First-principles data

Mo(NMe2)4 adsorbed on bare α-MoO3(010), coverage 0.77 per nm², intact by r2SCAN+rVV10 (remark: electrons probably enter the slab's conduction band, so it's sensitive to the cell and method) -> shortest bond from adsorbate Mo to surface O 2.03 Å, largest change in Mo-N bond length on adsorption 0.063 Å, largest change in C-N bond length on adsorption -0.010 Å, largest change in C-H bond length on adsorption -0.010 Å
Mo(NtBu)2(NMe2)2 adsorbed on bare Cu2O(111), coverage 0.81 per nm², intact by r2SCAN+rVV10 -> shortest bond from adsorbate Mo to surface O 2.15 Å, shortest bond from adsorbate N to surface Cu 1.92 Å, largest change in Mo-N bond length on adsorption 0.271 Å, largest change in C-N bond length on adsorption 0.033 Å, largest change in C-H bond length on adsorption -0.013 Å
Mo(NtBu)2(NMe2)2 adsorbed on dried amorphous SiO2, with strained, exposed Si and 1.4 free OH per nm², coverage 0.34 per nm², intact by r2SCAN+rVV10 (remark: one small patch, and a learned potential made the glass; the surface is metastable, as it has a lower form) -> shortest bond from adsorbate Mo to surface O 2.09 Å, shortest bond from adsorbate N to surface Si 1.86 Å, largest change in Mo-N bond length on adsorption 0.265 Å, largest change in C-N bond length on adsorption 0.043 Å, largest change in C-H bond length on adsorption -0.012 Å
MoO₂Cl₂ on a (2×2)-O overlayer at hcp hollows on Ru(0001), θ_O = 1/4 ML, coverage 0.99 per nm², intact by rev-vdW-DF2 (remark: at best metastable, as a reacted form is lower in r2SCAN+rVV10) -> shortest bond from adsorbate Mo to surface O 1.99 Å
MoOCl4 adsorbed on hydroxylated α-Al2O3(0001), with 15.3 bridging OH per nm², coverage 0.73 per nm², intact by r2SCAN+rVV10 (remark: a bond of the surface opens) -> shortest bond from adsorbate Mo to surface O 2.04 Å, shortest hydrogen bond (O-H···O, from the surface's H to the acceptor) 1.90 Å, largest change in Mo-Cl bond length on adsorption 0.167 Å, largest change in Mo-O bond length on adsorption 0.028 Å
Mo(NtBu)2(NMe2)2 adsorbed on bare RuO2(110), coverage 0.85 per nm², intact by rev-vdW-DF2 (remark: partly dissociated, with a bond stretched by over 18%; at best metastable, as a reacted form is lower in r2SCAN+rVV10) -> shortest bond from adsorbate Mo to surface O 2.04 Å
MoCl₅/(2×2)-O/Ir(111) with a quarter monolayer of fcc-site O, coverage 0.98 per nm², intact by rev-vdW-DF2 (remark: at best metastable, as a reacted form is lower in r2SCAN+rVV10; a bond of the surface opens) -> shortest bond from adsorbate Mo to surface O 1.77 Å